Calculated properties

We ran r²SCAN+rVV10 on InOCl (indium oxychloride) (No. 59) and found that its hole density of states mass is 6.1 m_e, its effective density of valence states at 300 K is 3.8e+20 per cm³ and its distance to the next valence band is 0.00 eV.